Computed values

r²SCAN+rVV10 predicts that an F atom (in CF; bonded to C) of reacted CF3 (split into CF (on W) and 2 × F (on W)) on clean W(110) (coverage = 0.88/nm2) (remark: other products may be lower) has a bond length F-C of 1.36 Å and a height above the adsorbate-free surface's top heavy atom of 2.6 Å.
r²SCAN+rVV10 gives an F atom (bonded to C, and to Hf of the surface) of intact adsorbed CH3F on hydroxylated monoclinic HfO2(-111) surface (2.3 terminal OH/nm², 2.3 bridging OH/nm²) (coverage = 0.76/nm2) a bond length F-C of 1.43 Å, a bond length F-Hf (to the surface) of 2.33 Å and a height above the adsorbate-free surface's top heavy atom of 0.5 Å.
r²SCAN+rVV10 predicts that an F atom (bonded to C; one of 6 alike) of intact adsorbed hexafluoroacetylacetone (enol) on clean Ta(110) (coverage = 0.81/nm2) has a bond length F-C of 1.34 Å and a height above the adsorbate-free surface's top heavy atom of 3.5 Å.